Relaxed structures from a DFT study of interstitial H near the interface of amorphous Al2O3 on amorphous SiO2

They can include metastable forms and reference structures, such as a clean host or a free molecule. Learned potentials proposed many of the starting structures, and made any amorphous part.

A periodic cell (Al104HO296Si70, net moment 1 μB), relaxed in HSE06:
471
Lattice="11 11 0 -11 11 0 0 0 24.3453" pbc="T T T"
Al 2.362 19.451 0.043
Al 2.372 8.435 0.05
Al -5.654 12.012 0.132
Al 5.369 12.006 0.118
Al 2.49 13.891 0.127
Al 2.486 2.91 0.155
O 2.875 6.337 0.225
O 2.879 17.329 0.205
Si -3.883 7.41 0.276
Si 7.109 7.412 0.267
O 1.027 1.966 0.397
O -6.838 8.723 0.361
O 4.172 8.732 0.351
O 1.022 12.952 0.361
Si -2.132 16.145 0.426
Si -2.108 5.157 0.467
O 4.059 13.132 0.492
O -6.935 13.169 0.518
O -8.647 10.312 0.609
O 2.356 10.309 0.605
Al -5.026 15.819 0.603
Al 5.995 15.81 0.605
Al -10.158 11.23 0.775
Al 0.844 11.221 0.773
Al -0.493 2.819 0.903
Al -0.504 13.801 0.857
O -3.358 4.357 1.184
O -4.946 6.537 1.194
O 6.048 6.543 1.194
Al -1.148 7.749 1.235
O -1.561 12.522 1.213
O 9.466 12.52 1.24
O -3.379 15.349 1.158
Al -1.166 18.755 1.228
O -2.901 8.307 1.253
O 8.079 8.304 1.258
Al -7.187 10.029 1.614
Al 3.823 10.043 1.599
O -1.464 17.031 1.645
O -1.456 6.042 1.7
O 1.865 8.011 1.696
O -5.88 11.205 1.739
O 5.152 11.197 1.727
O 1.845 19.008 1.682
O 2.61 3.68 1.785
O 2.626 14.667 1.753
Al 2.374 17.332 1.922
Al 2.376 6.336 1.953
O -5.588 15.107 2.091
O 5.423 15.063 2.064
Al -6.851 13.947 2.2
Al 4.156 13.915 2.167
O -0.098 14.537 2.408
O -0.103 3.566 2.454
O -10.385 10.87 2.528
O 0.6 10.866 2.522
O -0.467 8.509 2.601
Al -2.516 12.27 2.589
Al 8.508 12.277 2.619
O -0.496 19.52 2.598
Al -3.583 9.099 2.817
Al 7.413 9.091 2.846
O -3.527 10.84 2.785
O 7.508 10.836 2.818
Al -5.587 6.787 2.931
Al 5.426 6.775 2.934
O -5.185 8.465 2.929
Al 1.262 9.202 2.877
O 1.18 16.531 2.922
Al 1.243 20.186 2.879
Al -3.896 4.113 3.032
O 1.184 5.555 2.977
O 5.812 8.452 2.965
Al -3.893 15.106 3.012
Al -0.697 16.136 2.99
Al -0.714 5.153 3.076
O -3.946 13.269 3.107
O 7.078 13.27 3.116
Al 1.509 3.717 3.212
O 3.679 6.451 3.2
O -7.946 9.873 3.185
O 3.063 9.882 3.169
Al 1.515 14.683 3.169
O 3.662 17.458 3.179
Al -5.1 11.857 3.269
Al 5.92 11.862 3.268
O -6.629 12.976 3.643
O 4.392 12.968 3.627
O -2.278 4.407 3.748
O -2.264 15.383 3.688
Al 0.3 0.861 3.945
O -4.711 5.575 3.914
Al 0.292 11.884 3.936
O 1.629 13.003 3.893
O -4.664 16.596 3.944
O -1.39 1.411 4.012
O 1.561 2.059 4.01
O -1.435 12.342 3.994
O -2.585 8.395 4.065
O -2.611 19.358 4.089
Al -0.79 7.989 4.322
O -0.83 17.232 4.341
Al -0.808 18.962 4.33
O 2.796 4.079 4.413
O -0.798 6.255 4.447
O 2.751 15.072 4.412
O 0.991 8.556 4.512
O 0.958 19.53 4.507
Al -7.155 10.281 4.698
Al 3.845 10.281 4.682
O -5.471 10.822 4.682
O 5.531 10.791 4.651
Al 3.027 5.761 4.789
Al 2.993 16.762 4.758
Al 3.126 13.336 4.978
Al -7.882 13.355 5.014
Al -1.869 5.167 5.45
O -10.744 10.853 5.449
Al -1.881 16.15 5.352
Al -1.608 2.42 5.458
O 0.217 10.902 5.464
Al -1.62 13.319 5.459
O -0.158 14.254 5.46
O -0.295 3.58 5.56
O -7.493 8.819 5.637
O 3.563 8.786 5.608
O -8.013 11.547 5.604
O 2.967 11.526 5.589
Al -3.243 8.174 5.709
Al -4.837 5.918 5.752
Al 7.894 8.178 5.799
O 4.34 16.73 5.833
Al -4.797 16.919 5.771
O 4.381 5.739 5.865
O -3.081 6.387 5.901
O -5.002 7.75 5.948
Al 1.883 8.329 5.968
O -3.01 17.353 6.011
Al 1.833 19.332 5.979
O 1.962 6.58 6.129
O -3.054 9.973 6.098
O 7.983 10.001 6.101
O -2.655 14.61 6.065
O 1.935 17.585 6.095
O -2.668 3.643 6.153
O 6.113 7.71 6.17
O -1.09 8.417 6.169
Al -4.512 10.99 6.229
Al 6.505 10.977 6.175
O -1.169 19.304 6.189
Al 9.698 10.402 6.43
Al -1.34 10.387 6.454
O 6.581 12.623 6.452
Al -9.404 11.139 6.585
Al 1.569 11.16 6.58
O -4.46 12.631 6.602
O 9.554 12.208 6.711
O -7.579 14.014 6.708
O 3.455 13.952 6.675
O -0.729 16.437 6.746
O -1.554 12.173 6.781
Al -6.296 8.478 6.885
Al 4.729 8.502 6.882
O 6.007 15.504 6.946
O -0.947 5.585 7.031
O -4.939 15.553 7.004
Al 7.021 14.102 7.133
Al -0.063 14.877 7.063
O 5.584 9.981 7.234
Al -3.924 14.133 7.157
Al 4.265 15.552 7.247
Al -0.272 4.003 7.269
Al 4.31 4.537 7.297
O 1.697 9.527 7.339
O -5.409 9.946 7.255
O -9.359 9.513 7.363
Al -0.978 7.237 7.53
Al -1.214 17.879 7.622
O 1.263 1.428 7.711
O 1.222 12.433 7.724
O 1.498 15.224 7.71
O 1.377 4.249 7.765
Al 1.784 16.941 7.794
Al 1.825 5.934 7.851
O -0.95 10.377 8.207
O 10.094 10.446 8.188
Al -0.469 1.238 8.323
Al 2.414 2.835 8.267
Al 2.476 13.807 8.258
O 3.471 16.893 8.317
O 3.501 5.825 8.367
O 0.58 7.122 8.434
Al -0.54 12.244 8.359
O -0.925 14.055 8.397
O -0.996 2.946 8.519
O 3.995 8.737 8.517
O -7.057 8.752 8.496
O 0.433 17.943 8.463
O -2.262 19.111 8.528
O -2.211 7.889 8.623
O -2.315 16.684 8.755
O 7.148 14.057 8.925
O 4.156 14.631 8.945
Al -8.593 9.393 9.02
Al 2.432 9.391 9.003
Al -5.326 9.611 9.002
Al 5.69 9.627 8.981
O -3.687 14.288 8.955
O -6.792 14.58 8.992
Al -3.568 6.755 9.215
Al 8.864 9.72 9.202
O 7.288 10.474 9.225
Al -2.13 9.559 9.267
O -3.683 10.366 9.307
Al -2.066 15.025 9.343
O -2.42 5.176 9.364
Al -3.265 17.992 9.431
O 6.229 7.945 9.644
O 5.023 11.168 9.646
O -4.881 8.029 9.721
O -5.944 11.124 9.725
Al -2.198 3.373 9.788
Al -5.216 14.629 9.843
Al 5.716 14.682 9.779
H -1.713 5.577 9.885
O 1.833 2.741 9.963
O -8.555 10.864 9.982
O 2.434 10.859 9.964
O 1.91 13.712 9.954
Al 3.675 16.4 10.107
O -0.091 0.936 10.188
Al 3.641 5.293 10.182
O 1.675 5.488 10.179
Al 0.698 6.958 10.236
O -0.174 11.966 10.179
O 1.74 16.448 10.224
Al 0.667 17.869 10.239
O 1.9 8.271 10.346
Al 6.65 11.789 10.329
O 5.57 16.327 10.347
O 1.858 19.223 10.315
O -5.438 16.268 10.412
Al -4.329 11.609 10.521
O 8.417 12.505 10.529
Al 1.569 12.219 10.811
O -1.495 9.801 10.851
O 9.295 9.987 10.85
Al -9.385 12.241 10.86
O -2.708 12.172 10.942
O -1.305 15.121 10.897
O -0.863 3.922 11.022
O -3.32 6.816 11.067
O 3.978 6.862 11.129
O -0.753 7.15 11.089
Al -6.973 10.819 11.118
Al 4.044 10.852 11.069
Si 9.619 11.514 11.12
O -5.076 13.397 11.115
O 5.898 13.455 11.075
O 3.967 17.892 11.142
O -0.717 18.265 11.147
Al 1.26 3.971 11.248
Al 5.834 6.955 11.222
Al -5.178 7.065 11.238
Si -1.357 11.349 11.206
O -3.244 17.694 11.153
Al 1.578 14.932 11.308
Si 2.953 8.01 11.636
Si 2.889 18.997 11.635
O 3.18 4.154 11.679
O 3.391 15.156 11.652
O 3.756 9.337 11.849
O 5.944 10.981 11.812
O -3.157 3.815 11.94
O -7.368 9.339 11.915
O -5.206 10.906 11.956
O 3.125 11.995 12.044
Si -2.05 7.091 12.05
O -7.897 11.998 12.068
Si -1.952 18.028 12.14
O 0.963 13.324 12.202
O 0.9 2.276 12.284
O -3.451 14.993 12.341
Si -1.626 4.284 12.434
Si -1.86 15.245 12.406
Si 6.548 14.02 12.497
O 0.818 4.984 12.649
Si -4.614 13.958 12.62
O -0.795 11.57 12.706
O 9.883 11.769 12.678
O 0.975 15.884 12.661
O 1.992 7.399 12.767
O -5.03 7.768 12.845
O 6.014 7.779 12.769
O 1.951 18.364 12.768
O -1.829 5.767 12.967
O -1.695 16.714 13.036
O -2.452 8.246 13.105
O -2.407 19.198 13.145
O 5.492 15.015 13.218
Si 3.857 15.094 13.224
Si 3.614 4.014 13.254
Si -0.208 12.962 13.303
O -5.78 14.852 13.288
Si -0.294 1.983 13.375
Si 6.201 11.281 13.383
O 6.947 12.744 13.409
O -1.271 14.14 13.392
Si -4.932 11.24 13.517
O -4.19 12.692 13.535
O -1.213 3.281 13.601
Si 1.613 6.013 13.57
Si 1.702 16.957 13.578
Si -7.78 12.108 13.706
Si 3.35 12.149 13.665
Si -3.927 8.416 13.807
Si 7.094 8.425 13.763
O 3.022 5.308 14.036
O 6.976 10.046 14.021
O -7.94 13.684 14.02
O 3.331 13.738 13.958
O 3.189 16.355 13.994
O -4.117 10.02 14.138
O 4.766 11.505 14.08
O -6.373 11.496 14.199
O -8.887 11.193 14.426
O 2.256 11.288 14.464
O 0.67 6.475 14.773
O 0.187 12.705 14.837
O 0.764 17.358 14.808
O 0.027 1.556 14.881
O 6.998 7.776 15.239
O -3.928 7.727 15.27
Si -9.933 11.57 15.601
Si 1.141 11.647 15.582
O 0.368 10.351 16.112
Si -0.015 6.556 16.21
Si 0.026 17.491 16.215
O 0.364 21.28 16.204
O -1.195 5.466 16.435
O -1.159 16.407 16.445
O -0.63 18.956 16.442
O -0.652 8.023 16.452
Si 6.87 7.854 16.837
O 1.861 12.348 16.816
O -9.172 12.352 16.762
Si -4.119 7.845 16.859
Si -0.265 9.377 17.235
O 1.148 6.295 17.286
O -5.594 7.309 17.254
O 5.42 7.286 17.271
O -3.873 9.417 17.305
O 7.1 9.425 17.297
O 1.165 17.28 17.324
Si -0.287 20.285 17.288
O -3.169 17.74 17.508
O -3.206 6.721 17.578
O -2.866 12.214 17.561
O 8.183 12.185 17.587
O 1.709 3.756 17.68
O 1.72 14.75 17.716
Si -2.147 16.521 17.735
Si -2.15 5.524 17.751
O -2.785 4.013 17.929
O -7.799 8.301 17.937
O 3.221 8.319 17.931
O -2.825 15.032 17.926
O 9.46 9.967 18.017
O -1.509 10.064 17.976
Si -3.012 10.615 18.038
Si 1.874 2.222 18.096
Si 7.984 10.589 18.058
Si 1.886 13.221 18.147
Si 1.866 5.249 18.259
O 3.426 5.688 18.276
Si -6.767 7.108 18.311
Si 4.229 7.105 18.309
Si 1.882 16.24 18.298
O 3.442 16.681 18.311
O 0.734 9.017 18.438
O 0.698 19.923 18.501
Si -2.998 13.538 18.557
Si 8.032 13.521 18.565
O -7.691 12.985 18.808
O 3.315 13.01 18.877
O -1.243 6.059 18.988
Si -8.795 8.967 19.01
Si 2.223 8.997 18.996
O -1.256 17.049 18.989
O 0.762 1.693 19.172
O -8.384 10.493 19.225
O 0.766 12.679 19.208
O -4.473 13.296 19.216
O 6.542 13.287 19.193
O 2.664 10.505 19.256
O -3.68 10.785 19.517
O 7.304 10.775 19.529
O 1.123 5.251 19.707
O 1.119 16.243 19.734
O -1.93 2.439 19.83
O -1.936 13.446 19.802
O 4.717 7.246 19.864
O -6.257 7.266 19.858
Si -7.662 11.766 19.873
Si 3.348 11.782 19.932
Si -4.656 11.945 20.113
Si 6.356 11.96 20.125
O -6.155 11.382 20.158
O 4.855 11.414 20.226
Si -0.322 5.74 20.28
O 2.342 8.116 20.35
Si -0.334 16.735 20.284
O 2.364 19.108 20.371
Si 0.818 1.392 20.781
Si 0.805 12.37 20.814
O -1.264 4.702 21.072
Si -7.307 7.512 21.075
Si 3.663 7.515 21.072
O -8.595 12.21 21.146
O -1.268 15.691 21.077
Si -1.391 3.13 21.206
O 2.391 12.201 21.196
Si -1.419 14.12 21.195
O -0.025 0.126 21.295
O -0.022 11.088 21.315
O -0.014 6.837 21.39
O -0.034 17.838 21.388
O 0.115 2.627 21.536
O -4.38 12.304 21.632
O 6.661 12.363 21.628
O 0.072 13.592 21.561
O 3.362 6.202 21.946
O 3.399 17.189 21.935
O -6.681 8.625 22.061
O 4.301 8.63 22.051
O -1.079 19.986 22.116
O -1.096 8.96 22.151
O -2.383 2.814 22.434
O -2.445 13.811 22.398
Si 10.109 10.519 22.538
Si 0 7.859 22.624
Si -0.903 10.498 22.558
Si -0.004 18.874 22.609
O -2.331 11.218 22.733
O 8.671 11.216 22.733
Si -3.299 12.499 22.796
Si 7.731 12.516 22.805
O 1.505 8.357 22.934
O 1.504 19.357 22.925
O 2.5 15.061 23.246
O 2.481 4.072 23.267
Si 3.417 5.368 23.325
Si 5.05 9.155 23.347
Si 3.438 16.357 23.317
Si -5.951 9.153 23.365
O -5.887 10.724 23.383
O 5.139 10.724 23.361
O -4.543 8.369 23.546
O 6.452 8.36 23.526
O -6.053 15.91 23.614
O 4.966 15.899 23.616
O -3 6.226 23.92
O -3.024 17.224 23.897
O -0.188 10.499 23.988
O -0.538 18.368 24.048
O -0.169 21.523 23.963
O -0.513 7.33 24.064
O -4.132 12.736 24.155
O 6.887 12.746 24.158
O -1.038 15.153 24.232
O -1.011 4.171 24.271

A periodic cell (Al104HO296Si70, charge -1), relaxed in HSE06:
471
Lattice="11 11 0 -11 11 0 0 0 24.3453" pbc="T T T"
Al 2.497 2.889 0.116
Al 2.379 8.442 0.064
Al -5.647 11.997 0.125
Al 5.349 11.994 0.141
Al 2.362 19.422 0.053
O 2.855 6.336 0.193
Al 2.503 13.911 0.157
O 2.866 17.343 0.209
Si -3.861 7.438 0.282
Si 7.126 7.415 0.253
O 1.027 1.949 0.351
Si -2.112 5.163 0.425
O -6.837 8.721 0.353
O 4.191 8.7 0.361
O 1.052 12.952 0.387
Si -2.119 16.144 0.416
O -6.925 13.153 0.503
O 4.081 13.168 0.517
O -8.66 10.297 0.605
O 2.409 10.303 0.609
Al -5.027 15.82 0.593
Al 5.99 15.845 0.593
Al -10.168 11.22 0.769
Al 0.9 11.208 0.779
Al -0.497 2.807 0.852
Al -0.487 13.801 0.853
O -3.366 4.362 1.138
O -3.375 15.351 1.135
O 6.064 6.543 1.172
O -4.932 6.562 1.192
O -1.559 12.528 1.184
O 9.453 12.517 1.204
Al -1.159 18.753 1.236
Al -1.133 7.762 1.285
O -2.89 8.315 1.284
O 8.087 8.305 1.253
Al -7.197 10.031 1.603
Al 3.846 9.986 1.647
O -1.456 17.028 1.638
O 2.616 3.68 1.722
O -1.448 6.035 1.651
O 1.879 8.018 1.717
O -5.864 11.175 1.72
O 5.131 11.19 1.745
O 1.854 19 1.702
O 2.639 14.712 1.771
Al 2.377 6.327 1.923
Al 2.38 17.322 1.943
O -5.583 15.104 2.078
O 5.428 15.127 2.076
Al -6.856 13.953 2.19
Al 4.172 13.962 2.186
O -0.096 3.534 2.403
O -0.083 14.551 2.393
O 0.636 10.845 2.518
O -10.406 10.862 2.519
Al -2.511 12.275 2.564
Al 8.5 12.271 2.589
O -0.494 19.521 2.605
O -0.445 8.504 2.658
Al 7.402 9.099 2.837
O -3.515 10.841 2.786
O 7.487 10.841 2.793
O 1.187 5.518 2.914
Al -5.567 6.778 2.934
Al 5.432 6.778 2.908
O 5.793 8.467 2.929
Al -3.581 9.097 2.866
O 1.181 16.54 2.949
Al 1.24 20.192 2.882
Al -3.881 4.112 3.002
Al -0.679 5.142 2.999
O -5.183 8.455 2.978
Al 1.278 9.171 2.965
Al -3.886 15.113 3
Al -0.693 16.141 2.994
O 3.696 6.423 3.139
O -3.935 13.273 3.084
O 7.07 13.274 3.084
Al 1.52 3.674 3.156
O -7.945 9.876 3.178
O 3.079 9.854 3.216
Al 1.513 14.697 3.197
O 3.682 17.445 3.188
Al -5.087 11.854 3.251
Al 5.91 11.865 3.27
O -6.599 12.947 3.605
O 4.416 13.009 3.632
O -2.252 4.389 3.672
O -2.255 15.384 3.678
Al 0.303 0.881 3.935
O 1.639 1.996 3.881
O -4.65 5.603 3.935
Al 0.304 11.891 3.899
O -1.412 12.388 3.946
O 1.641 13.016 3.889
O -4.638 16.619 3.914
O 9.586 12.367 3.991
O -2.592 8.399 4.105
O 8.372 8.389 4.093
O 2.846 4.025 4.314
O -0.844 6.258 4.325
O -0.845 17.265 4.32
Al -0.822 18.993 4.341
Al -0.767 7.986 4.399
O 2.762 15.081 4.432
O 0.959 19.562 4.522
O 0.998 8.574 4.624
Al 3.041 5.71 4.719
Al -7.149 10.294 4.684
Al 3.849 10.264 4.739
O -5.463 10.831 4.679
O 5.533 10.83 4.683
Al 3.026 16.764 4.785
Al -7.856 13.329 4.967
Al 3.154 13.35 4.984
Al -1.903 5.189 5.333
Al -1.878 16.188 5.345
Al -1.579 2.377 5.445
O 0.203 10.945 5.426
Al -1.598 13.389 5.395
O -0.151 14.361 5.392
O -0.106 3.294 5.453
O -10.765 10.908 5.47
O -7.45 8.814 5.618
O -8.027 11.535 5.593
O 2.986 11.568 5.58
O 3.569 8.799 5.687
O 4.402 5.688 5.788
Al -4.793 5.947 5.767
Al -3.108 8.219 5.811
Al 7.873 8.213 5.809
O 4.396 16.721 5.829
Al -4.795 16.941 5.758
O 1.906 6.435 5.892
O -2.657 3.637 6.029
O -3.027 6.389 5.992
O -3.013 17.388 5.989
Al 1.863 19.347 5.974
Al 1.906 8.24 6.127
O -3.039 10.049 6.104
O 7.978 10.042 6.098
O -2.638 14.651 6.051
O 1.989 17.606 6.12
O -4.905 7.738 6.172
O 6.096 7.722 6.201
O -1.192 8.337 6.212
Al -4.507 11.034 6.227
Al 6.505 11.032 6.217
O -1.174 19.338 6.187
Al -1.32 10.444 6.432
Al 9.686 10.437 6.455
Al 1.56 11.221 6.541
Al -9.417 11.172 6.601
O -4.456 12.672 6.599
O 6.542 12.672 6.58
O -0.777 5.458 6.713
O -1.527 12.256 6.724
O -7.518 13.975 6.65
O 3.515 13.98 6.688
O -0.715 16.49 6.728
O 9.474 12.235 6.765
Al -6.28 8.536 6.892
Al 0.008 3.968 7.045
Al 4.73 8.526 6.964
Al -0.034 14.933 7.021
O -4.906 15.585 6.999
O 6.086 15.594 7.018
Al 7.094 14.165 7.142
Al 4.335 4.527 7.242
Al -3.896 14.167 7.151
O 1.648 9.681 7.341
O -5.414 10.006 7.268
O 5.632 10 7.268
Al 4.33 15.557 7.275
O -9.316 9.528 7.356
Al -1.243 6.86 7.646
Al -1.188 17.92 7.617
O 1.264 1.476 7.716
O 1.56 4.309 7.712
Al 1.899 6.077 7.721
H 2.364 7.7 7.702
O 1.223 12.528 7.658
O 1.533 15.255 7.675
Al 1.835 16.96 7.835
O -0.936 10.505 8.176
O 10.126 10.489 8.191
Al 2.488 13.823 8.232
Al -0.493 1.333 8.337
Al 2.511 2.86 8.254
O 3.588 5.81 8.323
Al -0.519 12.326 8.316
O 3.534 16.885 8.333
O -0.876 3.127 8.375
O -0.896 14.124 8.367
O 0.345 6.823 8.497
O -2.288 8.107 8.52
O -7.019 8.752 8.521
O 0.462 17.971 8.46
O -2.228 19.134 8.527
O 4.069 8.844 8.618
O -2.372 5.682 8.744
O -2.291 16.715 8.746
Al 2.407 9.347 8.947
O 7.339 14.276 8.949
O -6.735 14.542 8.943
Al -8.582 9.389 9.021
Al -5.314 9.605 9.01
Al 5.719 9.655 9.02
O -3.652 14.307 8.953
O 4.244 14.64 8.985
Al -2.095 9.703 9.214
Al 8.936 9.726 9.235
Al -2.046 4.047 9.333
O -3.706 10.38 9.334
O 7.331 10.416 9.345
Al -2.04 15.064 9.332
Al -3.297 6.997 9.425
Al -3.248 18.017 9.418
O -4.812 7.919 9.649
O 6.246 7.937 9.638
O -5.966 11.105 9.735
O 5.07 11.18 9.722
Al -5.192 14.636 9.829
Al 5.824 14.649 9.841
O 2.414 10.837 9.948
O 1.926 13.719 9.926
O 1.932 2.736 9.951
O -8.591 10.851 9.989
Al 3.706 5.355 10.115
Al 3.713 16.327 10.119
O -0.177 1.048 10.179
Al 0.673 6.837 10.227
O -0.181 12.033 10.154
O 1.752 16.445 10.17
Al 0.676 17.869 10.238
O 1.799 5.456 10.255
O 1.872 8.195 10.285
O 1.891 19.201 10.307
O -5.4 16.278 10.388
O 5.617 16.291 10.4
Al -4.35 11.634 10.524
Al 6.665 11.667 10.538
O -1.49 9.861 10.816
O 9.528 9.88 10.841
Al -9.428 12.247 10.811
Al 1.57 12.218 10.781
O -1.293 4.162 10.895
O -2.72 12.212 10.91
O -1.245 15.162 10.879
O 8.29 12.235 10.952
O 4.009 6.881 11.101
Al -6.993 10.817 11.125
Al 3.988 10.815 11.062
O -5.084 13.401 11.114
O 5.921 13.427 11.131
O -3.219 17.726 11.144
O 3.993 17.852 11.13
O -3.226 6.75 11.154
Al -5.153 6.964 11.239
Al 5.852 6.969 11.208
O -0.669 7.238 11.202
Si -1.359 11.406 11.178
Si 9.649 11.425 11.21
O -0.683 18.247 11.184
Al 1.565 3.957 11.306
Al 1.52 14.942 11.264
Si 2.915 7.98 11.588
Si 2.922 18.967 11.62
O 3.359 4.127 11.708
O 3.316 15.14 11.686
O -7.324 9.306 11.883
O 3.669 9.32 11.862
O 5.804 10.907 11.94
O -5.203 10.907 11.953
O 3.071 11.965 12.05
O -7.917 11.972 12.085
Si -1.948 18.062 12.147
O 0.949 2.359 12.198
Si -1.939 7.068 12.151
O 0.933 13.352 12.167
O -3.415 14.977 12.247
O -3.436 3.998 12.322
Si -1.851 4.289 12.403
Si -1.835 15.284 12.379
Si -4.563 13.95 12.607
Si 6.416 13.96 12.636
O 0.898 15.936 12.592
O 0.928 4.916 12.652
O -0.822 11.61 12.689
O 10.195 11.62 12.718
O 2.014 7.36 12.762
O 6.016 7.747 12.783
O -4.993 7.755 12.803
O 1.988 18.358 12.768
O -1.738 16.741 13.048
O -1.737 5.75 13.06
O -2.422 19.234 13.149
O -2.419 8.241 13.152
Si -0.212 2.009 13.31
Si 3.724 4.02 13.301
Si -0.223 12.995 13.284
Si 3.68 15.006 13.283
O -1.269 3.19 13.403
O -1.271 14.185 13.387
O -5.674 14.843 13.369
O 5.28 14.851 13.366
Si -4.907 11.236 13.508
Si 6.073 11.227 13.497
O -4.136 12.674 13.511
O 6.828 12.677 13.533
Si 1.67 5.979 13.571
Si 1.629 16.966 13.556
Si -7.753 12.105 13.714
Si 3.225 12.08 13.679
Si -3.916 8.402 13.798
Si 7.077 8.4 13.789
O -7.877 13.685 14.025
O 3.088 13.663 13.992
O 3.102 5.311 14.058
O -4.109 10.004 14.127
O 6.88 10.001 14.12
O 3.047 16.287 14.05
O -6.341 11.497 14.202
O 4.632 11.477 14.181
O 2.117 11.19 14.431
O -8.858 11.209 14.464
O 0.722 6.42 14.786
O 0.146 12.733 14.826
O 0.67 17.402 14.759
O 0.158 1.744 14.852
O -3.965 7.713 15.261
O 7.027 7.716 15.257
Si -9.93 11.648 15.592
Si 1.056 11.635 15.567
O 0.238 10.388 16.136
Si 0.007 6.535 16.205
Si -0.015 17.531 16.193
O 0.258 21.394 16.157
O -0.639 8.004 16.431
O -1.2 16.451 16.442
O -0.638 19.008 16.426
O -1.175 5.45 16.452
Si 6.861 7.841 16.847
O -9.157 12.345 16.802
O 1.829 12.326 16.781
Si -4.132 7.832 16.851
Si -0.308 9.354 17.245
O 1.146 6.303 17.315
O -5.593 7.269 17.259
O 5.398 7.29 17.261
O -3.914 9.41 17.295
O 7.095 9.417 17.295
O 1.143 17.288 17.279
Si -0.299 20.351 17.252
O -3.19 6.73 17.565
O -2.855 12.188 17.582
O 8.167 12.188 17.586
O -3.205 17.732 17.563
O 1.696 3.762 17.702
O 1.694 14.749 17.666
Si -2.141 5.528 17.758
Si -2.16 16.527 17.751
O -2.785 4.019 17.939
O -7.788 8.302 17.921
O 3.204 8.318 17.925
O -2.806 15.019 17.938
O -1.56 9.983 18.025
O 9.449 9.977 18.035
Si 1.871 2.23 18.124
Si -3.042 10.588 18.051
Si 7.969 10.59 18.056
Si 1.868 13.22 18.098
Si 1.857 5.253 18.285
O 3.418 5.69 18.303
Si -6.78 7.09 18.301
Si 4.216 7.111 18.309
Si 1.855 16.239 18.251
O 3.416 16.673 18.275
O 0.721 9.018 18.429
O 0.729 19.998 18.432
Si -2.989 13.523 18.566
Si 8.026 13.525 18.566
O 3.303 13.009 18.819
O -7.7 13.019 18.855
O -1.252 6.065 19.01
Si -8.779 8.994 18.982
Si 2.209 9.001 18.988
O -1.256 17.066 18.991
O 0.754 1.69 19.189
O -8.342 10.509 19.209
O 2.647 10.512 19.236
O 0.756 12.7 19.179
O -4.469 13.291 19.216
O 6.538 13.297 19.199
O -3.721 10.766 19.522
O 7.288 10.776 19.526
O 1.109 5.251 19.731
O 1.108 16.24 19.697
O -1.935 2.431 19.83
O -1.938 13.43 19.819
O -6.287 7.236 19.853
O 4.713 7.272 19.859
Si -7.666 11.783 19.901
Si 3.338 11.796 19.891
Si -4.658 11.951 20.129
Si 6.345 11.964 20.121
O -6.163 11.417 20.212
O 4.842 11.425 20.195
Si -0.337 5.738 20.306
O 2.335 8.128 20.348
Si -0.332 16.735 20.279
O 2.355 19.137 20.35
Si 0.799 1.383 20.795
Si 0.809 12.394 20.785
O -1.286 4.691 21.081
Si -7.331 7.514 21.068
Si 3.657 7.527 21.071
O -1.279 15.694 21.062
Si -1.407 3.118 21.213
O -8.62 12.188 21.171
O 2.395 12.233 21.157
Si -1.416 14.123 21.201
O -0.057 0.12 21.291
O -0.016 11.111 21.281
O -0.026 6.816 21.434
O -0.009 17.817 21.398
O 0.101 2.622 21.548
O 0.085 13.613 21.548
O -4.347 12.311 21.639
O 6.64 12.349 21.629
O 3.363 6.199 21.922
O 3.353 17.196 21.929
O -6.663 8.603 22.052
O 4.302 8.629 22.057
O -1.059 8.98 22.132
O -1.071 19.963 22.108
O -2.398 2.781 22.435
O -2.426 13.814 22.415
Si -0.866 10.517 22.543
Si 10.09 10.499 22.537
Si 0.016 7.876 22.641
Si 0.013 18.867 22.613
O -2.302 11.219 22.735
O 8.643 11.179 22.727
Si -3.273 12.495 22.81
Si 7.711 12.486 22.81
O 1.528 8.358 22.934
O 1.522 19.355 22.919
O 2.496 4.056 23.229
Si 3.414 5.365 23.304
O 2.496 15.066 23.26
Si 3.42 16.372 23.316
Si 5.051 9.148 23.357
Si -5.952 9.155 23.358
O -5.905 10.727 23.357
O 5.127 10.718 23.373
O 6.465 8.366 23.515
O -4.528 8.403 23.56
O -6.054 15.918 23.603
O 4.955 15.935 23.608
O -2.996 6.255 23.899
O -2.995 17.235 23.882
O -0.125 10.535 23.955
O -0.183 21.509 23.958
O -0.504 7.403 24.094
O -0.509 18.377 24.059
O -1.02 4.169 24.23
O -4.117 12.714 24.162
O 6.874 12.717 24.164
O -1.02 15.155 24.225
